Crystal & Symmetry & System & Theory & Remark & Lattice thermal conductivity at 300 K (with only the defect's force-constant change) [W/(m K)] \\
\hline
3C-silicon carbide & F-43m & Al-for-C substitution (Al(C)), charge +3, 2 unpaired electrons, Al relaxed off the site, like an interstitial beside a vacancy, no free-carrier scattering, 1e20 defects/cm³ & HSE06 (partly with r²SCAN force constants) + T-matrix and Boltzmann transport & the same calculation in r2SCAN missed its lab check on dopants that give free carriers; the defect's scattering is probably a little low; leaves out scattering by the defect's spin or reorientation; may not be converged in the phonon mesh; from a small supercell, whose images affect the defect strongly & 183 \\